Computed values

[r2SCAN meta-GGA] AgLa3Pt (space group C2/m, #12): field gradient Vzz (Ag) = -11.1 ×10²¹ V/m², field gradient's asymmetry (Ag) = 0.59
[r2SCAN meta-GGA] LaYPt2Ge4 (space group Immm): field gradient Vzz (La) = 4.57 ×10²¹ V/m², field gradient's asymmetry (La) = 0.09, quadrupole coupling size (La) = 22.8 MHz, highest NQR line (La) = 4.87 MHz, field gradient Vzz (Y) = -2.21 ×10²¹ V/m², field gradient's asymmetry (Y) = 0.52
[r2SCAN meta-GGA] LaMg5Zn2 (space group Immm, #71): field gradient Vzz (La) = 8.51 ×10²¹ V/m², field gradient's asymmetry (La) = 0.33, quadrupole coupling size (La) = 42.4 MHz, highest NQR line (La) = 8.98 MHz, field gradient Vzz (Zn) = 1.87 ×10²¹ V/m², field gradient's asymmetry (Zn) = 0.39
[r2SCAN+U] Fe4NiO8Zn (space group R3m, #160): field gradient Vzz (Zn) = 0.85 ×10²¹ V/m², field gradient's asymmetry (Zn) = 0.00, quadrupole coupling size (Zn) = 2.50 MHz, highest NQR line (Zn) = 0.751 MHz, field gradient Vzz (Ni) = 1.10 ×10²¹ V/m², field gradient's asymmetry (Ni) = 0.00
[r2SCAN meta-GGA] Sc2VCo2 (space group C2/c): field gradient Vzz (Sc) = 2.58 ×10²¹ V/m², field gradient's asymmetry (Sc) = 0.77, quadrupole coupling size (Sc) = 13.8 MHz, highest NQR line (Sc) = 2.76 MHz, field gradient Vzz (V) = -3.07 ×10²¹ V/m², field gradient's asymmetry (V) = 0.27
[r2SCAN+U] Ag2F8FeSr (space group P2/m, #10): field gradient Vzz (Ag) = -9.94 ×10²¹ V/m², field gradient's asymmetry (Ag) = 0.62, field gradient Vzz (Sr) = 7.26 ×10²¹ V/m², field gradient's asymmetry (Sr) = 0.66, quadrupole coupling size (Sr) = 53.6 MHz, highest NQR line (Sr) = 8.61 MHz
[r2SCAN meta-GGA] AgCu4Sm (space group F-43m, #216): field gradient Vzz (Sm) = 0.00 ×10²¹ V/m², field gradient Vzz (Cu) = -3.81 ×10²¹ V/m², field gradient's asymmetry (Cu) = 0.00, quadrupole coupling size (Cu) = 20.3 MHz, highest NQR line (Cu) = 10.1 MHz, field gradient Vzz (Ag) = 0.00 ×10²¹ V/m²
[r2SCAN+rVV10] CsCuZn2Cl6 (space group C2/c): field gradient Vzz (Cs) = 3.35 ×10²¹ V/m², field gradient's asymmetry (Cs) = 0.68, quadrupole coupling size (Cs) = 0.278 MHz, highest NQR line (Cs) = 0.057 MHz, field gradient Vzz (Cu) = -7.43 ×10²¹ V/m², field gradient's asymmetry (Cu) = 0.43
[r2SCAN meta-GGA] YAgO3 (space group Pbcm): field gradient Vzz (Y) = 6.59 ×10²¹ V/m², field gradient's asymmetry (Y) = 0.68, field gradient Vzz (Ag) = 1.71 ×10²¹ V/m², field gradient's asymmetry (Ag) = 0.07
[r2SCAN meta-GGA] MgTc2Zr3 (space group P4/mmm, #123): field gradient Vzz (Mg) = 0.08 ×10²¹ V/m², field gradient's asymmetry (Mg) = 0.00, quadrupole coupling size (Mg) = 0.386 MHz, highest NQR line (Mg) = 0.116 MHz, field gradient Vzz (Tc) = 2.49 ×10²¹ V/m², field gradient's asymmetry (Tc) = 0.00
[r2SCAN meta-GGA] Au6La5Y (space group Immm, #71): field gradient Vzz (Y) = 1.32 ×10²¹ V/m², field gradient's asymmetry (Y) = 0.59
[r2SCAN+rVV10] Mg2Ra3Sb4 (space group C2/m, #12): field gradient Vzz (Mg) = 0.52 ×10²¹ V/m², field gradient's asymmetry (Mg) = 0.76, quadrupole coupling size (Mg) = 2.51 MHz, highest NQR line (Mg) = 0.690 MHz